Computed values

At the r2SCAN+rVV10//rev-vdW-DF2 level, the formation of solid Rh and gaseous 4 PF₃ + 1/2 O₂ + 1/2 H₂O from gas-phase RhH(PF₃)₄ + 1/2 O₃ (remark: this method missed its lab check, putting depositions too far uphill) shows an electronic energy change of the reaction, ΔE of 0.64 eV, a Gibbs free energy of reaction at 200 °C and 1 bar partial pressure of each gas of -2.14 eV, a Gibbs free energy of reaction at 300 °C and 1 bar partial pressure of each gas of -2.68 eV and a Gibbs free energy of reaction at 400 °C and 1 bar partial pressure of each gas of -3.21 eV.

At the rev-vdW-DF2 level, the reaction 3/2 [RhCl(CO)2]2(g) + 8 SiH2I2(g) → Rh3Si4(s) + 4 SiI4(g) + 6 CO(g) + 13/2 H2(g) + 3 HCl(g) (remark: this method missed its lab check, putting depositions too far uphill) shows an electronic energy change of the reaction, ΔE of -0.64 eV, a Gibbs free energy of reaction at 200 °C and 1 bar partial pressure of each gas of -6.42 eV, a Gibbs free energy of reaction at 300 °C and 1 bar partial pressure of each gas of -7.50 eV and a Gibbs free energy of reaction at 400 °C and 1 bar partial pressure of each gas of -8.58 eV.

According to rev-vdW-DF2, the reaction Ni(tmeda)Cl2(g) + SiH4(g) → Ni(s) + tmeda(g) + SiCl2(g) + 2 H2(g) (tmeda: tetramethylethylenediamine) (remark: this method missed its lab check, putting depositions too far uphill) has an electronic energy change of the reaction, ΔE of 0.45 eV, a Gibbs free energy of reaction at 200 °C and 1 bar partial pressure of each gas of -1.22 eV, a Gibbs free energy of reaction at 300 °C and 1 bar partial pressure of each gas of -1.53 eV and a Gibbs free energy of reaction at 400 °C and 1 bar partial pressure of each gas of -1.83 eV.

According to rev-vdW-DF2, the reaction Sc(MeCp)3(g) + 1/2 Si2H6(g) → ScSi(s) + 3 cyclo[C(CH2)CHCHCHCH](g) + 3 H2(g) (remark: this method missed its lab check, putting depositions too far uphill) has an electronic energy change of the reaction, ΔE of 5.33 eV, a Gibbs free energy of reaction at 200 °C and 1 bar partial pressure of each gas of 1.89 eV, a Gibbs free energy of reaction at 300 °C and 1 bar partial pressure of each gas of 1.29 eV and a Gibbs free energy of reaction at 400 °C and 1 bar partial pressure of each gas of 0.69 eV.

According to r2SCAN+rVV10//rev-vdW-DF2, the reaction Ti(C6H6)2(g) + 2 SiHCl3(g) + 20 H2(g) → TiSi2(s) + 12 CH4(g) + 6 HCl(g) (remark: this method missed its lab check, putting depositions too far uphill) has an electronic energy change of the reaction, ΔE of -11.28 eV, a Gibbs free energy of reaction at 200 °C and 1 bar partial pressure of each gas of -6.55 eV, a Gibbs free energy of reaction at 300 °C and 1 bar partial pressure of each gas of -6.13 eV and a Gibbs free energy of reaction at 400 °C and 1 bar partial pressure of each gas of -5.65 eV.

According to RPBE//rev-vdW-DF2, the reaction 3 WO2Cl2(g) + 2 CH3CH2I(g) → W(s) + 2 WOCl3(g) + 4 CO(g) + 4 H2(g) + 2 HI(g) (remark: this method missed its lab check, putting depositions too far uphill) has an electronic energy change of the reaction, ΔE of 10.09 eV, a Gibbs free energy of reaction at 200 °C and 1 bar partial pressure of each gas of 4.24 eV, a Gibbs free energy of reaction at 300 °C and 1 bar partial pressure of each gas of 3.26 eV and a Gibbs free energy of reaction at 400 °C and 1 bar partial pressure of each gas of 2.27 eV.

According to RPBE//rev-vdW-DF2, the reaction Al(CH3)3(g) + 1/4 [CuCl]4(g) → Cu(s) + Al(CH3)2Cl(g) + CH3(g) (remark: this method missed its lab check, putting depositions too far uphill) has an electronic energy change of the reaction, ΔE of 0.59 eV, a Gibbs free energy of reaction at 200 °C and 1 bar partial pressure of each gas of 0.06 eV, a Gibbs free energy of reaction at 300 °C and 1 bar partial pressure of each gas of -0.04 eV and a Gibbs free energy of reaction at 400 °C and 1 bar partial pressure of each gas of -0.13 eV.

At the r2SCAN+rVV10//rev-vdW-DF2 level, the reaction 4 W(s) + B2H6(g) → 2 W2B(s) + 3 H2(g) (remark: not checked against measurements) shows an electronic energy change of the reaction, ΔE of -1.57 eV, a Gibbs free energy of reaction at 200 °C and 1 bar partial pressure of each gas of -2.99 eV, a Gibbs free energy of reaction at 300 °C and 1 bar partial pressure of each gas of -3.21 eV and a Gibbs free energy of reaction at 400 °C and 1 bar partial pressure of each gas of -3.43 eV.

According to RPBE//rev-vdW-DF2, the reaction of one CoH(PF₃)₄, 2 SiHCl₃ and 3/2 H₂, all in the gas phase, to give one solid CoSi₂ plus 4 gaseous PF₃ and 6 gaseous HCl (remark: this method missed its lab check, putting depositions too far uphill) has an electronic energy change of the reaction, ΔE of 4.46 eV, a Gibbs free energy of reaction at 200 °C and 1 bar partial pressure of each gas of 0.23 eV, a Gibbs free energy of reaction at 300 °C and 1 bar partial pressure of each gas of -0.59 eV and a Gibbs free energy of reaction at 400 °C and 1 bar partial pressure of each gas of -1.39 eV.

At the optB88-vdW//rev-vdW-DF2 level, the reaction ZrCp2Cl2(g) + Si2H6(g) → ZrSi2(s) + 2 CpH(g) + H2(g) + 2 HCl(g) (remark: this method missed its lab check, putting depositions too far uphill) shows an electronic energy change of the reaction, ΔE of 3.38 eV, a Gibbs free energy of reaction at 200 °C and 1 bar partial pressure of each gas of 1.51 eV, a Gibbs free energy of reaction at 300 °C and 1 bar partial pressure of each gas of 1.13 eV and a Gibbs free energy of reaction at 400 °C and 1 bar partial pressure of each gas of 0.75 eV.

At the r2SCAN+rVV10//rev-vdW-DF2 level, the reaction Pt(CH3)3Cp(g) + 5 chd(g) → Pt(s) + 5 C6H6(g) + CpH(g) + 3 H2(g) + 3 CH4(g) (chd: 1,3-cyclohexadiene) (remark: this method missed its lab check, putting depositions too far uphill) shows an electronic energy change of the reaction, ΔE of -4.15 eV, a Gibbs free energy of reaction at 200 °C and 1 bar partial pressure of each gas of -8.21 eV, a Gibbs free energy of reaction at 300 °C and 1 bar partial pressure of each gas of -8.89 eV and a Gibbs free energy of reaction at 400 °C and 1 bar partial pressure of each gas of -9.58 eV.

At the optB88-vdW//rev-vdW-DF2 level, the reaction Ru(tmm)(CO)3(g) + 6 AlH3(N(CH3)3)(g) → RuAl6(s) + 6 N(CH3)3(g) + 4/3 CH3CHCH2(g) + 3 CO(g) + 8 H2(g) (tmm: trimethylenemethane) (remark: this method missed its lab check, putting depositions too far uphill) shows an electronic energy change of the reaction, ΔE of 0.71 eV, a Gibbs free energy of reaction at 200 °C and 1 bar partial pressure of each gas of -6.58 eV, a Gibbs free energy of reaction at 300 °C and 1 bar partial pressure of each gas of -8.02 eV and a Gibbs free energy of reaction at 400 °C and 1 bar partial pressure of each gas of -9.46 eV.

At the r2SCAN+rVV10//rev-vdW-DF2 level, the reaction Ru(chd)(CO)3(g) + 2 O2(g) → Ru(s) + C6H6(g) + 3 CO2(g) + H2O(g) (chd: 1,3-cyclohexadiene) (remark: this method missed its lab check, putting depositions too far uphill) shows an electronic energy change of the reaction, ΔE of -9.28 eV, a Gibbs free energy of reaction at 200 °C and 1 bar partial pressure of each gas of -10.35 eV, a Gibbs free energy of reaction at 300 °C and 1 bar partial pressure of each gas of -10.57 eV and a Gibbs free energy of reaction at 400 °C and 1 bar partial pressure of each gas of -10.80 eV.

According to optB88-vdW//rev-vdW-DF2, the reaction Ti(CH3)2Cp2(g) + 3/2 SiH3Cl(g) → TiSi(s) + 16/7 CpH(g) + 1/2 SiHCl3(g) + 2 H2(g) + 4/7 CH4(g) (remark: this method missed its lab check, putting depositions too far uphill) has an electronic energy change of the reaction, ΔE of 0.72 eV, a Gibbs free energy of reaction at 200 °C and 1 bar partial pressure of each gas of -1.15 eV, a Gibbs free energy of reaction at 300 °C and 1 bar partial pressure of each gas of -1.51 eV and a Gibbs free energy of reaction at 400 °C and 1 bar partial pressure of each gas of -1.86 eV.

According to r2SCAN+rVV10//rev-vdW-DF2, the reaction Mo(C6H6)2(g) + NH3(g) → MoN(s) + 6 C2H2(g) + 3/2 H2(g) (remark: this method missed its lab check, putting depositions too far uphill) has an electronic energy change of the reaction, ΔE of 13.28 eV, a Gibbs free energy of reaction at 200 °C and 1 bar partial pressure of each gas of 8.06 eV, a Gibbs free energy of reaction at 300 °C and 1 bar partial pressure of each gas of 7.14 eV and a Gibbs free energy of reaction at 400 °C and 1 bar partial pressure of each gas of 6.21 eV.